Within DFT-PBE, Sc2Pt4InAl (space group P4/mmm) is found to have a formation energy per atom of -1.01 eV/atom.
Within a learned potential, on a structure that the potential relaxed and DFT didn't, CoCsF$_6$Hg (space group P4$_2$/mmc, #131) is found to have a volume of the MLFF-optimized structure without DFT optimization of 17.02 Å³/atom, a MLFF formation energy E$_{form}$ of the MLFF-optimised structure without DFT re-optimisation of -2.085 eV/atom and a ML-potential decomposition energy (negative if stable, structure relaxed by the potential and not by DFT) of 88 meV/atom.
Within DFT-r2SCAN, KPt3AlO8 (space group R-3m) is found to have a modulus of elasticity in shear of 32 GPa and a modulus of elasticity of 80 GPa.
Ho$_3$NdS$_6$ (space group P2$_1$/m, #11) was studied in DFT-r2SCAN, where its formation energy per atom equals -2.42 eV/atom.
Within DFT-r2SCAN, LuO$_2$Ti (space group Fm-3m, #225) is found to have a magnetic moment of 0.25 Bohr magnetons per atom.
Within HSE06+D3, (C4H8O2)(Cl2) (space group C2/m) is found to have a formation energy per atom of -0.34 eV/atom.
Rb2AgVSe4 (space group I-42m) was studied in r²SCAN+rVV10, where its calculated band gap equals 0.99 eV.
η-CCo$_6$W$_6$ was studied in DFT-r2SCAN, where its formation energy per atom equals 0.01 eV/atom.